Task: estimate the r2SCAN+D3(BJ) result for HfSeTe (No. 12).
Answer: volume 28.3 Å^3/atom

Q: What does DFT (LDA) give for a neutral N vacancy (site 3 of 4) in V3W3N4 (P4mm) (40-atom cell)?
A: The density of electronic states g(E) within roughly 0.4 eV on either side of the Fermi level is 0.519 states/eV per atom.

Task: estimate the DFT-HSE06 result for W_{Mo} (site 1 of 2) in α-nickel molybdate (No. 12) (12.5% W).
Answer: theoretical maximum bandgap in the neighbourhood of the Fermi energy 4.220 eV, theoretical energy gap between occupied and unoccupied states 4.220 eV, total spin magnetic moment of the cell 16 μB and largest local spin magnetic moment μ_spin 1.745 μB
As measured, undoped NiMoO4 (C2/m) has a band gap of 2.0 eV.

Task: estimate the DFT (LDA) result for InAlSe2 (No. 140).
Answer: density of electronic states g(E) within roughly 0.2 eV on either side of the Fermi level 0.109 states/eV per atom

Task: estimate the DFT-HSE06 result for neutral Zr_{Ge} in Zr3Ge (No. 1) (32-atom cell).
Answer: density of electronic states g(E) within roughly 0.4 eV on either side of the Fermi level 0.721 states/eV per atom

Q: What does HSE06+D3(BJ) give for a 2D form of In7GaSe8 (No. 8) (2 layers)?
A: The electron band mass is 0.17 m0.

Q: What does DFT-r2SCAN give for Cr_{Si} in Si (silicon) (No. 206) (1 in 64) (remark: doubtful: the moment doesn't fit the electron count, so bands are partly filled on this k-mesh)?
A: The theoretical energy gap between occupied and unoccupied states is 0.000 eV.

Q: What does DFT-r2SCAN give for Ca5LaN4 (No. 12)?
A: The volume is 20.5 Å^3/atom.

Task: estimate the DFT (LDA) result for neutral V_{H} in LiH3N3C3O3Cl (No. 160) (28-atom cell).
Answer: total spin magnetic moment of the cell 1 μB and largest local spin magnetic moment μ_spin 0.247 μB

Q: What does DFT-HSE06 give for the (11-20) surface of Co2AgCu (R3m) (6.5 Å film) (remark: doubtful: the cells may be in different spin or electronic states, so their differences needn't come from the stated change)?
A: The vacuum work function is 4.11 eV.

Task: estimate the WC result for neutral Mo_{Nb} in NbMoO4 (No. 119) (30-atom cell, from the pure elements) (remark: doubtful: it includes the strain energy of another functional's geometry).
Answer: energy of formation 2.37 eV

Task: estimate the DFT-PBEsol result for Sr2MgS2I2 (No. 139).
Answer: electron band mass 0.41 m0

Task: estimate the DFT-r2SCAN result for W2IrRhNi8 (No. 115).
Answer: volume 11.6 Å^3/atom

Q: What does MACE-MPA-0 (machine-learned potential) give for Fe3PtNi4 (No. 65)?
A: The B0 is 196 GPa.

Q: What does PBEsol+SOC give for LaCo2 (No. 191)?
A: The density of electronic states g(E) within roughly 0.2 eV on either side of the Fermi level is 1.006 states/eV per atom, the largest local spin magnetic moment μ_spin is 0.769 μB and the maximum absolute local orbital moment is 0.058 μB.

Q: What does DFT-r2SCAN give for Sb_{Sn} (next to 6 Te) in PbSn4STe4 (No. 139) (25% Sb) (remark: doubtful: the cells may differ in a second way, such as a distortion that only some of them made, so their differences needn't come from the stated change)?
A: The lattice constant a is 4.473 Å, the cell length c is 31.54 Å, the avg. dopant–NN distance (6 neighbors) is 3.141 Å and the relative change in volume per atom is 1.030 %.

Task: estimate the HSE06+D3(BJ) result for Te3Se4 (C2/m).
Answer: theoretical maximum bandgap in the neighbourhood of the Fermi energy 0.288 eV and theoretical energy gap between occupied and unoccupied states 0.288 eV

Task: estimate the DFT-HSE06 result for Ba2Pb2HfZr3O12 (P-4m2).
Answer: enthalpy of formation -2.96 eV per atom

Q: What does mTASK give for Zr2AlFe7Au2 (No. 6) (far pair)?
A: The density of electronic states g(E) within roughly 0.4 eV on either side of the Fermi level is 0.611 states/eV per atom, the near-EF spin polarization is -37.93 %, the total spin magnetic moment of the cell is 34.6 μB and the largest local spin magnetic moment μ_spin is 2.886 μB.

Task: estimate the DFT-r2SCAN result for the (111) surface of Tl2PtCl6 (Fm-3m) (22.4 Å film).
Answer: conduction band minimum below the vacuum level 5.17 eV

Q: What does DFT-HSE06 give for the Ba2SiO2S2 (010) surface (No. 11) (15.1 Å film)?
A: The conduction band minimum below the vacuum level is 1.66 eV.

Q: What does WC give for a (001) surface slab of In2Se (indium(I) selenide) (about 9 Å thick, with Tl for the outermost In)?
A: The density of electronic states g(E) within roughly 0.2 eV on either side of the Fermi level is 0.218 states/eV per atom.

Task: estimate the DFT-r2SCAN result for a neutral As vacancy (site 7 of 8) in InGa3Al4As8 (Pm) (64-atom cell, from the pure elements).
Answer: energy of formation 3.51 eV

Q: What does DFT-PBEsol give for the (101) surface of LaNi4Si2 (I4/mcm) (7.7 Å film)?
A: The surface formation energy is 1.82 J m⁻².

Q: What does r2SCAN+D3(BJ) give for a sheet of Hf3S2SeTe3 (Cm) (2 layers)?
A: The vacuum work function is 4.86 eV.

Task: estimate the HSE12s result for Ni2CuSn4 (No. 166).
Answer: density of electronic states g(E) within roughly 0.2 eV on either side of the Fermi level 0.267 states/eV per atom

Q: What does HSEsol give for the Au3Cu (10-10) surface (No. 166) (8.2 Å film) (remark: doubtful: it includes the strain energy of another functional's geometry)?
A: The surface formation energy is 1.25 J m⁻².

Task: estimate the SevenNet-l3i5 (machine-learned potential) result for the BaNi3 (11-20) surface (No. 166) (6.1 Å film).
Answer: surface formation energy 0.94 J m⁻²

Task: estimate the HISS result for neutral V_{Mg} in CaMg2Zn9 (No. 12) (36-atom cell).
Answer: density of electronic states g(E) within roughly 0.4 eV on either side of the Fermi level 0.228 states/eV per atom

Q: What does DFT-HSE06 give for the (110) surface of RhAuGa3 (C2/m) (4.4 Å film)?
A: The density of electronic states g(E) within roughly 0.2 eV on either side of the Fermi level is 0.290 states/eV per atom.

Q: What does DFT-r2SCAN give for neutral Mn_{Co} (site 1 of 3) in MnCo5Ga6 (No. 71) (24-atom cell)?
A: The density of electronic states g(E) within roughly 0.4 eV on either side of the Fermi level is 0.472 states/eV per atom, the near-EF spin polarization is -8.85 %, the total spin magnetic moment of the cell is 15.93 μB and the largest local spin magnetic moment μ_spin is 3.287 μB.

Task: estimate the optB88-vdW result for F_{S} (next to 1 Mo and 2 Nb) in NbMo2ReS8 (No. 25) (1 in 16).
Answer: density of electronic states g(E) within roughly 0.4 eV on either side of the Fermi level 0.329 states/eV per atom